Compound & System & Theory & Lowest Wiberg bond order from Cr to the ligand's O & Highest Wiberg bond order from Cr to the ligand's O & Lowest Wiberg index between chromium and an aqua ligand & Largest Wiberg index between chromium and any aqua ligand \\
\hline
neutral complex [Cr(HO₂)₃(H₂O)₃] in water & octahedral, quartet, ligand bound by 3 O, protonated at O ×3; ligand, in any protonation state: peroxide & ωB97M-V/SMD//B3LYP-D4 with no outer waters & 0.54 & 0.55 & 0.24 & 0.25 \\